DFT results

1. GaHf4GeC2 (P-6m2), (11-20) slab, 6.5 Å thin film: HSE (remark: doubtful: it includes the strain energy of another functional's geometry) surface formation energy 2.38 J/m²